We ran r2SCAN meta-GGA on S at the Σ13 (431)[-111] symmetric tilt grain boundary in bcc Mo (substituting for Mo 1.7 Å from the boundary plane, one solute atom per 1.01 nm²) (remark: this method missed its lab check) and found that its ΔE_seg (bulk Mo substitutional reference, negative = exothermic segregation) is -1.67 eV.